Calculated properties

| compound | case | theory | remark | net Bader charge per unit area of the lower NiSi₂ [e/nm²] | σ_Bader(TiN) [e/nm²] | Bader net charge per unit area, upper NiSi₂ [e/nm²] |
|---|---|---|---|---|---|---|
| the Si-terminated fluorite NiSi2(111) / 7 atomic planes of Ti-terminated rock-salt TiN(111) / Si-terminated fluorite NiSi2(111) junction | listed from the bottom up, matched at 7:12:7 surface cells, strained by up to 1.9%, each crystal's close-packed rows turned from the last one's by 11° then 11°, the two leads twinned | DFT-r2SCAN | an idealized interface | -5.6 | 11.2 | -5.5 |